DFT results

cesium copper zirconium sulfide (Cs2Cu2ZrS4) (space group C222) was studied in r2SCAN+rVV10, where its conduction-band effective mass along a equals 0.44 m0, its m_e* along c equals 0.58 m0 and its electron effective mass along the b axis equals 1.2 m0.